crystal & case & theory & remark & segregation energy at the most stable site, relative to an interstitial site in bulk Cu (negative = favorable segregation) [eV] \\
\hline
fcc Cu Σ17(410)[001] STGB with a solute B atom & one solute per 0.79 nm² of boundary area & r2SCAN meta-GGA & this method missed its lab check & -1.56 \\